a Ge dangling bond (backed by two Ge and one O) with added O near the interface of GeO2 on Ge(001), 0.8 Å into the Ge from interface 1 by DFT-HSE06 (remark: one site in one model; the site was built around H, so may be tight; a lower structure may be missing; the passivant also bonds to other atoms; its depth differs with its charge; not checked against measurements) -> defect passivation energy with chemical potentials set by O2 molecules (Fermi energy at Ge midgap, negative if exothermic) -2.21 eV, reaction energy for defect + H2O → passivated defect + H2 (negative if exothermic), Fermi level at midgap of Ge 0.41 eV
normal near-interfacial Si-Si bond (O added) in SiO2-on-Si(001) model 2, 1.9 angstroms inside the silicon from interface 1 by DFT-HSE06 (remark: one site in one model; not checked against measurements) -> defect passivation energy with chemical potentials set by O2 molecules (Fermi energy at Si midgap, negative if exothermic) -4.54 eV, reaction energy for defect + H2O → passivated defect + H2 (negative if exothermic), Fermi level at midgap of Si -1.92 eV